bare α-quartz SiO2(0001), closed by siloxane bridges, band of the symmetric N-C stretch of CH3 bonded to N (mixed with the rock of CH3 bonded to N; Si-N stretch of N bonded to two C and Si; one mode per cell) at the reacting site after the step SiMe3(NMe2) → SiMe3* + NMe2*, slab model with a cell area of 1.4 nm²; rev-vdW-DF2 (remark: the product may have lower forms); mean length of the stretching bonds: 1.460 Å
otherwise H-terminated Si(110), band of the antisymmetric Ge-H stretch of GeH3 bonded to Si (one mode per cell) at the reacting site after the step Ge2H6(g) → GeH3* + GeH3* (at two bonded surface atoms (bare Si and bare Ge)), slab model with a cell area of 1.3 nm²; r2SCAN+rVV10 (remark: the product may have lower forms); mean length of the stretching bonds: 1.533 Å; Cartesian force constant between the bond's two atoms (along the bond): 15.4 eV/Å²